When the gas-phase reaction CH2CHCHCCH2 → CH2CHCCCH2 + H is calculated with a collision-limit estimate on PBE0-D3(BJ) with Lindemann falloff (remark: not checked against measurements), the upper-limit log10 k (k in s⁻¹) at 300 °C with 100 Pa of N₂ as bath gas is -14.2.

When an α-PbO₂-type (TiO₂)_8 cell with 6 Ti → Ge (one quasi-random cell, stress-free, space group Pc) is calculated with r2SCAN+rVV10 (remark: not checked against measurements; the α-PbO2-type cell's phonons weren't tested), the average Ge bond length is 1.895 angstrom, the effective coordination number (ECoN) of Ge is 5.9, the average Ti bond length is 1.933 angstrom and the effective coordination number (ECoN) of Ti is 5.6.

We ran scalar-relativistic LDA on an isolated pair of neutral He and Ne atoms (lowest electronic state found, relative to the separate atoms) (remark: the same calculation in r2SCAN missed its lab check on noble gases' repulsion below 80 eV) and found that its energy relative to the separated atoms at R = 0.05 Å is 4239.1 eV, its energy relative to the separated atoms at R = 0.07 Å is 2733.2 eV, its energy relative to the separated atoms at R = 0.1 Å is 1660.7 eV, its energy relative to the separated atoms at R = 0.125 Å is 1184.7 eV, its energy relative to the separated atoms at R = 0.15 Å is 879.4 eV and its energy relative to the separated atoms at R = 0.2 Å is 520.5 eV.

When the reaction of HF with SiH₂(OH)–GeH₃ (model compound for SiGe) that cleaves the Si–Ge linkage in aqueous solution (3 further explicit waters, etchant at 1 mol/L, associative path) is calculated with ωB97M-V/SMD//B3LYP-D4 (remark: this method missed its lab check), the ΔGRC relative to isolated reactants (T = 25 °C) is 21.1 kJ/mol, the Gibbs free energy of the first intermediate (adduct) relative to the separated reactants at 25 °C is 55.0 kJ/mol, the Gibbs energy at 25 °C of the second transition state, where the silicon–germanium bond breaks, referenced to infinitely separated reactants is 59.9 kJ/mol, the Gibbs energy of the 2nd intermediate with respect to the infinitely separated reactants at 25 °C (bond ruptured, new group attached to the centre) is 49.5 kJ/mol and the relative Gibbs energy of the post-reaction complex (25 °C, separated reactants as zero) is -88.9 kJ/mol.